Calculated properties

[DD-RSH-CAM] ordered Hf₀.₅Zr₀.₅O₂ (Cmmm, No. 65), Zr-site Ta (remark: spin-orbit coupling matters here, and is left out; less sure for a partly filled d or f shell; this method missed its lab check): transition level above valence band (+1/0) = 5.20 eV, transition level below conduction band (+1/0) = 1.26 eV
[DD-r2SCAN] 2H-AlN, complex of Al-site Be and an Al vacancy defect, net spin moment: 1 μB for charge +1, 0 μB for charge 0, metastable defect configuration for charge +1 (remark: the same atoms are lower as another defect; may be a broken-symmetry spin state; the spin is unsure): transition level above valence band (+1/0) = 1.11 eV, transition level below conduction band (+1/0) = 5.54 eV
[HSE06] single Ge atom adsorbed on free-standing puckered GeSe monolayer (remark: such values missed their lab check): transition level above valence band (+2/+1) = 0.14 eV, transition level below conduction band (+2/+1) = 1.77 eV, transition level relative to the vacuum level (+2/+1) = -4.97 eV
[HISS] alpha-quartz SiO₂ (P3₂21, No. 154), complex of Si-site P and an O vacancy defect, net spin moment: 1 μB for charge +2, 0 μB for charge +1, metastable defect configuration for charge +1 (remark: this method missed its lab check): transition level above valence band (+2/+1) = 2.58 eV, transition level below conduction band (+2/+1) = 6.39 eV
[HSE06 + a hydrogenic model with r2SCAN's band mass] rhombohedral perovskite LaAlO₃, Al-site Si (remark: r2SCAN misplaces the host's 4f levels; the host's gap may be too narrow; this method missed its lab check): transition level above valence band (+1/0) = 5.41 eV, transition level below conduction band (+1/0) = 0.01 eV
[dielectric-dependent range-separated hybrid r2SCAN] an adatom of Sn on free-standing monolayer SnS (puckered) (remark: an unsure charge correction; such values missed their lab check): transition level above valence band (-1/-2) = 2.42 eV, transition level below conduction band (-1/-2) = 0.67 eV, transition level relative to the vacuum level (-1/-2) = -3.25 eV
[r2SCAN+rVV10] Zr on Mo's site in free-standing monolayer 2H-MoTe2 (remark: such values missed their lab check): transition level above valence band (-1/-2) = 1.09 eV, transition level below conduction band (-1/-2) = 0.08 eV, transition level relative to the vacuum level (-1/-2) = -3.98 eV
[DD-r2SCAN] theta-Al₂O₃, complex of O-site F and a H interstitial defect, charge-state-specific ground-state geometry (remark: not checked against measurements): transition level above valence band (0/-2) = 7.92 eV, pressure coefficient of the transition level's height above the valence band (0/-2) = 15 meV/GPa, pressure coefficient of the transition level's depth below the conduction band (0/-2) = 30 meV/GPa
[HSE06] bixbyite Sc₂O₃, Cr interstitial defect (remark: a lower state may be missing; less sure for a partly filled d or f shell; the host's gap may be too narrow; this method missed its lab check): transition level above valence band (+3/+2) = 3.33 eV, transition level below conduction band (+3/+2) = 2.38 eV, transition level above valence band (+2/+1) = 3.73 eV, transition level below conduction band (+2/+1) = 1.98 eV, transition level above valence band (+1/0) = 5.06 eV, transition level below conduction band (+1/0) = 0.65 eV
[DD-RSH-CAM] ferroelectric LiNbO₃ (R3c, No. 161), Li-site Cu (remark: less sure for a partly filled d or f shell; a charge may not be stable; this method missed its lab check): transition level above valence band (+2/+1) = 1.77 eV, transition level below conduction band (+2/+1) = 4.52 eV, transition level above valence band (+1/0) = 4.89 eV, transition level below conduction band (+1/0) = 1.40 eV, transition level above valence band (0/-1) = 5.61 eV, transition level below conduction band (0/-1) = 0.68 eV
[DD-r2SCAN] monoclinic Ga₂O₃, complex of O-site F and Ga-site Li, charge-state-specific ground-state geometry (remark: not checked against measurements): transition level above valence band (+1/0) = 1.82 eV, pressure coefficient of the transition level's height above the valence band (+1/0) = -10 meV/GPa, pressure coefficient of the transition level's depth below the conduction band (+1/0) = 54 meV/GPa
[HSE06] diamond-cubic Ge (Fd-3m), F on Ge's site (remark: an unsure finite-size correction; spin-orbit coupling matters here, and is left out; a charge may not be stable; this method missed its lab check): transition level above valence band (+1/0) = 0.03 eV, transition level below conduction band (+1/0) = 0.73 eV
[HSE06] β-Si₃N₄, Si-site Cr, total magnetic moment 2 μB for q = 0 and 3 μB for q = -1: transition level above valence band (0/-1) = 2.55 eV, transition level below conduction band (0/-1) = 3.22 eV
[r2SCAN+rVV10 + SOC] single Zr adatom on a freestanding 1T-ZrSe₂ monolayer (remark: such values missed their lab check): transition level above valence band (0/-1) = 0.65 eV, transition level below conduction band (0/-1) = 0.04 eV, transition level relative to the vacuum level (0/-1) = -5.18 eV, transition level above valence band (-1/-2) = 0.90 eV, transition level below conduction band (-1/-2) = -0.21 eV, transition level relative to the vacuum level (-1/-2) = -4.93 eV
[r2SCAN] wurtzite GaN (P6₃mc, No. 186), Ga-site Ru, net spin moment: 3 μB for charge 0, 4 μB for charge -1, metastable defect configuration for charge 0 (remark: a lower electronic state was found; the spin is unsure; this method missed its lab check): transition level above valence band (0/-1) = 2.10 eV, transition level below conduction band (0/-1) = 0.27 eV
[r2SCAN with HSE06 band edges + a hydrogenic model with r2SCAN's band mass] zinc-blende GeSi (F-43m), B on Si's site (remark: this method missed its lab check): transition level above valence band (0/-1) = 0.03 eV, transition level below conduction band (0/-1) = 1.06 eV
[G₀W₀@r2SCAN + r2SCAN relaxation energies] BN (F-43m), La on B's site (remark: not converged with the cell's size; less sure for a partly filled d or f shell; the host's gap may be too narrow; not checked against measurements): transition level above valence band (+1/0) = 1.34 eV
[HISS] 4H-SiC (P6₃mc, No. 186), Si-site Hg, hexagonal Si site, spin moment 3 μB in charge state +1 and 2 μB in charge state 0 (remark: this method missed its lab check): transition level above valence band (+1/0) = 0.79 eV, transition level below conduction band (+1/0) = 2.89 eV
[DD-r2SCAN] m-HfO₂, complex of O-site C and O-site N, charge-state-specific ground-state geometry (remark: its two charges lie on unlike sites or axes; not checked against measurements): transition level above valence band (+2/+1) = 3.73 eV, pressure coefficient of the transition level's height above the valence band (+2/+1) = 1 meV/GPa, pressure coefficient of the transition level's depth below the conduction band (+2/+1) = 7 meV/GPa
[r2SCAN with HSE06 band edges] CaF2 (Fm-3m), As on Ca's site (remark: an unsure finite-size correction; a charge may not be stable; the host's gap may be too narrow): transition level above valence band (-2/-3) = 7.39 eV, transition level below conduction band (-2/-3) = 2.06 eV
[HSE06] sinoite (Si₂N₂O), N vacancy defect, charge-state-specific ground-state geometry (remark: the same atoms are lower as another defect; not checked against measurements): transition level above valence band (0/-1) = 3.58 eV, pressure coefficient of the transition level's height above the valence band (0/-1) = 20 meV/GPa, pressure coefficient of the transition level's depth below the conduction band (0/-1) = 38 meV/GPa
[DD-r2SCAN] C (Fd3̄m, No. 227), complex of B on a lattice site and a H interstitial defect, charge-state-specific ground-state geometry (remark: the pair may not be bound): transition level above valence band (-1/-2) = 5.26 eV, pressure coefficient of the transition level's height above the valence band (-1/-2) = 4 meV/GPa, pressure coefficient of the transition level's depth below the conduction band (-1/-2) = 1 meV/GPa
[HSE06] ordered In₀.₇₅Al₀.₂₅As (P4̄3m, No. 215), In-site Sb, ordered alloy (remark: spin-orbit coupling matters here, and is left out): transition level above valence band (+2/+1) = 0.73 eV, transition level below conduction band (+2/+1) = 0.31 eV
[DD-r2SCAN] c-Si, Ta on a lattice site, total magnetic moment 1 μB for q = 0 and 2 μB for q = -1: transition level above valence band (0/-1) = 0.72 eV, transition level below conduction band (0/-1) = 0.42 eV; vs observed: Si (Fd-3m): defect level below the conduction band = 0.22 eV (for Ta, acceptor)
[r2SCAN with HSE06 band edges] wurtzite ZnO (P63mc), Pd on Zn's site (remark: less sure for a partly filled d or f shell; the host's gap may be too narrow): transition level above valence band (+1/0) = 1.45 eV, transition level below conduction band (+1/0) = 1.10 eV
[r2SCAN with HSE06 band edges] B₄C (Cm, No. 8), Ti interstitial defect (remark: a lower state may be missing; less sure for a partly filled d or f shell; the host's gap may be too narrow): transition level above valence band (+2/+1) = 1.42 eV, transition level below conduction band (+2/+1) = 2.38 eV, transition level above valence band (+1/0) = 2.09 eV, transition level below conduction band (+1/0) = 1.71 eV, transition level above valence band (0/-1) = 2.59 eV, transition level below conduction band (0/-1) = 1.21 eV
[r2SCAN with HSE06 band edges] Al7BN8 (Cm), C on N's site, an ordered alloy, on the 2a site with 1 B + 3 Al neighbours at a mean 1.83 Å (remark: the host's gap may be too narrow; this method missed its lab check): transition level above valence band (+2/0) = 1.25 eV, transition level below conduction band (+2/0) = 3.84 eV, transition level above valence band (0/-1) = 1.80 eV, transition level below conduction band (0/-1) = 3.28 eV
[r2SCAN with HSE06 band edges] tetragonal ZrO₂, Ni interstitial defect (remark: a lower state may be missing; less sure for a partly filled d or f shell; a charge may not be stable; the host's gap may be too narrow): transition level above valence band (+3/+2) = 1.68 eV, transition level below conduction band (+3/+2) = 4.03 eV
[r2SCAN+rVV10] V_In in free-standing monolayer InSe (remark: such values missed their lab check): transition level above valence band (+1/-1) = 0.59 eV, transition level below conduction band (+1/-1) = 1.49 eV, transition level relative to the vacuum level (+1/-1) = -5.68 eV
[r2SCAN+rVV10 + SOC] intralayer interstitial Hf in free-standing monolayer HfS₂ (1T phase) (remark: a carrier spreads over the cell; the same atoms are lower as another defect; such values missed their lab check): transition level above valence band (+1/0) = 1.36 eV, transition level below conduction band (+1/0) = 0.20 eV, transition level relative to the vacuum level (+1/0) = -5.28 eV
[r2SCAN] nitrogen substituting for oxygen in amorphous indium gallium zinc oxide (In:Ga:Zn = 5:1:6), O site, original bond lengths Zn–O 2.02 Å, In–O 2.14 Å, Zn–O 2.24 Å, In–O 2.36 Å (remark: a learned potential made the glass; not checked against measurements, and a related check on crystals missed; one site in one model): transition level above valence band (+1/-1) = 1.07 eV
[rev-vdW-DF2] C adsorbed on free-standing single-layer 2H-MoS₂ (remark: the same atoms are lower as another defect; such values missed their lab check): transition level above valence band (0/-1) = 1.83 eV, transition level below conduction band (0/-1) = -0.10 eV, transition level relative to the vacuum level (0/-1) = -4.33 eV